LDA predicts that HfO<sub>2</sub>:Al,Nb (12.5 and 12.5 cat%, respectively) in the monoclinic P21/c phase (fully relaxed, single Hf<sub>24</sub>Al<sub>4</sub>Nb<sub>4</sub>O<sub>64</sub> SQS) has a direction-averaged clamped-strain static permittivity of 19.0, a smallest principal static relative permittivity, strain-clamped of 15.6, a middle principal static relative permittivity at fixed strain of 19.8 and a maximum principal value of the clamped static dielectric tensor (constant strain) of 21.5.
r²SCAN+rVV10 predicts that Mo_2 on β-Si<sub>3</sub>N<sub>4</sub>(10-10) (4.5 NH<sub>2</sub> nm⁻² and 4.5 NH nm⁻²) (most stable 3D or vertical isomer) (remark: may include a change of the surface itself) has a shortest Mo-Mo bond length in the cluster of 2.00 Å, a d<sub>min</sub>(N_surf) of 2.44 Å, a total Bader charge of the cluster of 0.07 e, a net Hirshfeld spin moment of the cluster of 0.2 μB and an adhesion energy relative to the free cluster frozen in its supported geometry (positive = bound) of 1.73 eV.